formula	symmetry	case	functional	remark	result
Al3Ga5As6Sb2	Pm	neutral Ga-site vacancy (site 2 of 5), 32-atom simulation cell	DFT-PBEsol	-	avg. 1NN radial relaxation around the defect (+ outward, − inward) -0.305 Å; maximum host-atom displacement 0.661 Å
RaHN	I4mm	neutral N-site vacancy, 24-atom simulation cell	DFT-r2SCAN	-	avg. 1NN radial relaxation around the defect (+ outward, − inward) -0.596 Å; maximum host-atom displacement 0.596 Å
Ni4PtCo2Fe	Pmmm	neutral Co-site vacancy, 32-atom simulation cell	DFT-r2SCAN	-	avg. 1NN radial relaxation around the defect (+ outward, − inward) -0.013 Å; maximum host-atom displacement 0.068 Å
BiCu2AgF8	I422	neutral F-site vacancy, 24-atom simulation cell	DFT-r2SCAN	-	avg. 1NN radial relaxation around the defect (+ outward, − inward) -0.121 Å; maximum host-atom displacement 0.434 Å
Ga6InP3As4	P1	neutral As-site vacancy (site 1 of 4), 28-atom simulation cell	DFT-r2SCAN	-	avg. 1NN radial relaxation around the defect (+ outward, − inward) -0.186 Å; maximum host-atom displacement 0.789 Å
FeB-type HfSi	-	neutral Hf-site vacancy, 32-atom simulation cell	DFT-r2SCAN	-	avg. 1NN radial relaxation around the defect (+ outward, − inward) -0.070 Å; maximum host-atom displacement 0.103 Å
PtNiAgO4	Imma	neutral O-site vacancy (next to 1 Ag, 1 Ni and 2 Pt), 28-atom simulation cell	DFT-r2SCAN	-	avg. 1NN radial relaxation around the defect (+ outward, − inward) -0.242 Å; maximum host-atom displacement 0.823 Å
Ti4N2PSb	P-6m2	neutral Sb-on-P antisite, 32-atom simulation cell	DFT-r2SCAN	-	avg. 1NN radial relaxation around the defect (+ outward, − inward) 0.135 Å; maximum host-atom displacement 0.141 Å
Y2FrF7	Cmmm	neutral F-site vacancy (site 1 of 3), 30-atom simulation cell	DFT-HSE06	-	avg. 1NN radial relaxation around the defect (+ outward, − inward) 0.080 Å; maximum host-atom displacement 0.080 Å
LaSrO	P-1	neutral La-site vacancy (site 2 of 2), 36-atom simulation cell	DFT-r2SCAN	-	avg. 1NN radial relaxation around the defect (+ outward, − inward) 0.340 Å; maximum host-atom displacement 0.369 Å
Mg2Al2Se3Te2	P-3m1	neutral Te vacancy, 63-atom cell	r2SCAN+D3(BJ)	-	avg. 1NN radial relaxation around the defect (+ outward, − inward) -0.342 Å; maximum host-atom displacement 0.395 Å
In6AgAuNi4	P2/m	neutral Au-on-In antisite (next to 1 Ag, 1 Au, 3 In and 4 Ni), 36-atom simulation cell	DFT-r2SCAN	-	avg. 1NN radial relaxation around the defect (+ outward, − inward) -0.027 Å; maximum host-atom displacement 0.146 Å
Zn6CdMgO8	Pm	neutral Zn-site vacancy (site 1 of 6), 32-atom simulation cell	DFT-r2SCAN	-	avg. 1NN radial relaxation around the defect (+ outward, − inward) 0.191 Å; maximum host-atom displacement 0.201 Å
Mo2W5Ta5	C2/m	neutral Ta-site vacancy (next to 2 Mo, 6 Ta and 6 W), 36-atom simulation cell	DFT-r2SCAN	doubtful: the result may have an error that comes from the set-up or the analysis	avg. 1NN radial relaxation around the defect (+ outward, − inward) -0.035 Å
La3PdSn3Ge2	P31m	neutral Sn vacancy, 27-atom cell	DFT-r2SCAN	-	avg. 1NN radial relaxation around the defect (+ outward, − inward) -0.005 Å; maximum host-atom displacement 0.521 Å
Cd5B3O9F	Cm	neutral Cd vacancy (next to 2 F and 4 O), 36-atom cell	DFT-r2SCAN	-	avg. 1NN radial relaxation around the defect (+ outward, − inward) 0.233 Å; maximum host-atom displacement 0.364 Å